Calculated properties

Calculations on Ta2TiC3 in Immm, orthorhombic with MACE-MPA-0 (machine-learned potential) yield a ΔH_mix relative to TaC (Fm-3m) and TiC (Fm-3m) of -64.37 meV atom⁻¹.